Simulation summary

| Crystal | Space group | Case | Theory | Remark | Result |
|---|---|---|---|---|---|
| Ag₂BGaO₄ | I4̄ | (001) biaxial strain, ε = +1.5% | DFT-LDA | - | strain energy 1.774 meV/atom; mean biaxial stress (tension positive) 1.821 GPa |
| As₄In₄SeZn | R3m | - | GGA-PBEsol | - | volume per atom 27.2 Å³/atom |
| O₄Sc₂Sr | Ama2 | (010) biaxial strain, ε = +0.5% | MACE-MPA-0 (machine-learned potential) | - | strain energy 0.245 meV/atom; mean biaxial stress (tension positive) 0.447 GPa |
| AlPtRhTi | I4̄m2 | at the lattice parameters of TiCoPtAl | r²SCAN | doubtful: the average over energy may be far from the value at the Fermi level itself, and can even change the other way | density of states within about 0.2 eV of the Fermi energy 0.320 states/eV per atom |
| O₂SeY₂ | P3̄m1 | - | AM05 | - | volume per atom 16.9 Å³/atom |
| SbTiZn₂ | P4/mmm | - | BLYP | - | formation energy 0.00 eV atom⁻¹ |
| TiMoSi | P4/nmm | - | HSE | - | density of states within about 0.2 eV of the Fermi energy 0.504 states/eV per atom |
| MnPZn | P4/nmm | - | MACE-MPA-0 (machine-learned potential) | - | elastic tensor component C44 38.18 GPa; VRH Poisson's ratio 0.340; speed of sound (longitudinal, polycrystalline) 5.621 km/s; transverse elastic wave velocity in the polycrystal 2.769 km/s; elastic-constant Debye temperature T_D 391.1 K |
| Al₂CuPd₄Zn | Cmmm | - | vdW-DF-cx | - | density of states within about 0.2 eV of the Fermi energy 0.308 states/eV per atom |
| ScPtSb | F-43m | on the lattice of YPtSb | r²SCAN | doubtful: the gap is so narrow that the bands may be inverted | hole effective mass (harmonic mean over directions) 0.086 m0 |
| Y4ZnAl | P4/mmm | - | WC | - | density of states within about 0.2 eV of the Fermi energy 1.141 states/eV per atom |
| Ni₂Pd₇ | Fmmm | - | HSE | - | volume per atom 14.4 Å³/atom |